First-principles data

CuAu-I ordered In0.5Ga0.5As (P-4m2), vacancy–Si complex (V_{As}–Si_{Ga}), alternating In and Ga (001) layers (actual alloy largely disordered), q = 0, point group Cs; RPBE at r²SCAN's lattice; mean bond length d_Si–As from the defect Si to its 3 nearest As atoms (64-atom host supercell, 1×1×1 k-mesh): 2.462 Å